When an O atom (neighbours Ga at 1.86 Å (which has 5 O), Ga at 1.89 Å (5 O), In at 2.16 Å (5 O)) in non-crystalline InGaZnO4 (melt-quench model no. 6, without defects, 1 eV smearing, energy calibration from the experimental ZnO peak position) is calculated with r2SCAN with a full core hole (remark: not checked against measurements; a learned potential made the glass), the peak cross-section of the O K-edge absorption (1st of 3 peaks) is 0.97 Mb, the peak cross-section of the O K-edge absorption (2nd of 3 peaks) is 0.67 Mb and the peak cross-section of the O K-edge absorption (3rd of 3 peaks) is 0.76 Mb.
We ran LAK with a full core hole on r2SCAN geometries on an O atom (neighbours Ga at 1.88 Å (which has 4 O), Zn at 1.94 Å (4 O), Zn at 2.05 Å (4 O), Zn at 2.27 Å (4 O); 2.79 Å from the defect) at an O vacancy (charge +2; the missing O was bonded to 4 Zn; nearest metals Zn at 2.1 Å, Zn at 2.6 Å, Zn at 2.7 Å, Zn at 2.8 Å and Zn at 3.4 Å) in amorphous Ga-Zn oxide (Ga:Zn = 1:5) (1 eV broadening, energy scale calibrated to ZnO's measured peak) (remark: not checked against measurements; a learned potential made the glass) and found that its peak cross-section of the O K-edge absorption (1st of 5 peaks) is 0.92 Mb, its peak cross-section of the O K-edge absorption (2nd of 5 peaks) is 0.85 Mb, its peak cross-section of the O K-edge absorption (3rd of 5 peaks) is 0.77 Mb, its peak cross-section of the O K-edge absorption (4th of 5 peaks) is 0.55 Mb and its peak cross-section of the O K-edge absorption (5th of 5 peaks) is 0.38 Mb.